Simulation summary

formula	symmetry	system	method	isotropic hyperfine parameter A_iso of ¹⁴N [MHz]	nitrogen-14 anisotropic hyperfine parameter (A∥ − a)/2 [MHz]	¹⁴N nuclear quadrupole coupling constant [MHz]	spin density integrated over the atom's Voronoi cell [electrons]
wurtzite aluminum nitride	P63mc	vacancy–Sc defect pair (v_N–Sc_Al), charge -1, spin 1, about Cs symmetry, nucleus: N with 4 Al at 1.87 to 1.93 Å, 3.56 Å from the atom with the most spin, mean of 4 alike	DD-PBE0 on HSE06 geometries	11.3	1.20	-0.16	0.056